SnSeS (space group No. 74) / PET-OMAD-S (machine-learned potential) / excess enthalpy over a mechanical mixture of Fd-3m SnS2 and Fd-3m SnSe2 4.909 meV atom⁻¹